DFT results

formula	space group	functional	remark	surface-to-bulk band gap ratio (semilocal DFT) [%]
ordered BeSiAs₁.₅P₀.₅	C2	derived from a search for surface states (r2SCAN)	may differ on a face or cut of like energy	47
copper aluminum telluride	P2₁/c	derived from a search for surface states (r2SCAN+rVV10)	-	93
BeMgTe₂	I4̄2d	derived from a search for surface states (r2SCAN)	may differ on a face or cut of like energy	100
ternary skutterudite Ge₃Ir₂S₃	-	derived from a search for surface states (r2SCAN)	may differ on a face or cut of like energy	47
Ag₂Br₄Ge	Cm	derived from a search for surface states (r2SCAN)	-	94
Be₃MgSe₃Te	Pmn2₁	derived from a search for surface states (r2SCAN)	may differ on a face or cut of like energy	99
beta-tellurium trioxide	-	derived from a search for surface states (r2SCAN+rVV10)	may differ on a face or cut of like energy	34
BeMg₂Te₄Zn	Pm	derived from a search for surface states (r2SCAN+rVV10)	may differ on a face or cut of like energy	100
Cl₃Ho₂O	C2/m	derived from a search for surface states (r2SCAN+rVV10)	4f levels left out	99
Ra4In7AlTe16	Pm	derived from a search for surface states (r2SCAN+rVV10)	may differ on a face or cut of like energy	98
H₂O₄SiSr	P2₁2₁2₁	derived from a search for surface states (r2SCAN)	may differ on a face or cut of like energy	89
yttrium arsenate	Cmcm	derived from a search for surface states (r2SCAN)	may differ on a face or cut of like energy	95